compound, symmetry, system, theory, remark, ε(0), lab value
LiH, R3m, -1.5% (0001) biaxial strain, DFT-PBEsol, -, 12.3, unstrained LiH (Fm-3m): static permittivity = 12.9 (table mostly at 300 K)
AlCdSiN3, P21, -, DFT-PBEsol, -, 10.7, -
Ti2HfSiC4, P3m1, "(0001) biaxial strain, ε_∥ = +1.6%, ε_⊥ = 0", r2SCAN+D3(BJ)-ATM, doubtful, 22.7, -
PdSrH4, Immm, -, DFT-r2SCAN, -, 11.4, -
TiCu4Te4, I-42m, "uniaxial [110] strain of +1.5%, laterally clamped", DFT-r2SCAN, -, 12.6, -
MgCdSSe, P-4m2, -, DFT-PBEsol, -, 8.5, -
LaSbO4, I41/a, -, DFT-r2SCAN, -, 18.1, -
TaKO3, Amm2, -, DFT-PBEsol, -, 512.0, "TaKO3 (cubic perovskite, Pm-3m): static permittivity = 242 (298 K)"
LaScO3, P-6m2, -, r2SCAN+D3(BJ), -, 15.8, LaScO3 (Pnma): static permittivity = 30 (298 K)
LiTaN2, I-42d, -, DFT-PBEsol, -, 11.1, -
ZrO2, C2/m, -, DFT-r2SCAN, -, 14.8, ZrO2 (phase not stated): static permittivity = 25 (gate dielectric)
Cd2Mg2SeS3, P1, -, DFT-PBEsol, -, 9.7, -
zircon-type VLuO4, -, "uniaxial [110] strain of +2%, laterally clamped", DFT-PBEsol, -, 12.5, -
Na2GeMoN4, I-4, uniaxial [001] strain of +0.8%, DFT-PBEsol, -, 13.2, -
Ca4TeSF4, C2/m, lattice parameters set to Ca4SeSF4 values, DFT-r2SCAN, -, 9.3, -
CN, Pnnm, -, DFT-PBEsol, -, 6.7, -